We ran DFT (r2SCAN) on B3AlN2P2 [P3m1] and found that its volume is 10.2 Å3/atom. We ran hybrid DFT (HSE06) on HfSnS4 [P2/m] (+3% biaxial strain parallel to (100)) and found that its calculated Eg is 0.17 eV. When wurtzite beryllium monosulfide (at p = 5 GPa) is calculated with GLLB-SC, the calculated Eg is 5.44 eV. When BeS (F-43m) at ambient pressure is measured, the band gap is 5.5 eV. We ran PET-OMat-S (machine-learned potential) on Y3Cu2 [P63/m] (+3% biaxial strain in the (11-20) plane, other dimensions held) and found that its energy difference ΔE with respect to the unstrained lattice is 15.52 meV per atom and its mean in-plane stress (negative in compression) is 3.257 GPa. When Ta2NbN3 [P-62m] is calculated with DFT (r2SCAN), the DOS near EF (about ±0.4 eV) is 0.064 states/eV per atom. When manganous sulfide [P6_3/mmc] (using the MnSe cell parameters) is calculated with DFT (PBE), the largest single-site spin moment (m_max) is 4.014 Bohr magnetons. Experimentally, unstrained MnS (α, Fm-3m) has an ordered moment of 5 μB (for Mn, 4.2 K). When AgPdSn [I4/mmm] is calculated with DFT (PBEsol) (remark: without LO-TO splitting), the highest phonon wavenumber at q = 0 (without LO–TO splitting) is 189 cm⁻¹. We ran DFT (PBEsol) on LiCrTiO4 [Imma] and found that its calculated Eg is 0.95 eV. We ran DFT (PBE) on defect pyrochlore CsW2O6 and found that its volume is 15.8 Å3/atom. When lonsdaleite (C) [P63/mmc] (at 4 GPa) is calculated with DFT (LDA), the hole conductivity effective mass (directional harmonic mean) is 0.463 m_0. In experiments on C (diamond, Fd-3m) at ambient pressure, the hole mass is 0.75 m_e (300 K, density-of-states). When Sn4SSe5Te2 [P3m1] is calculated with DFT (PBE) (remark: doubtful: it includes the strain energy of another functional's geometry), the ΔEf is -0.21 eV per atom. When CoNi3Ge2Si2 [Pm] is calculated with DFT (PBEsol), the DOS near EF (about ±0.2 eV) is 0.297 states/eV per atom.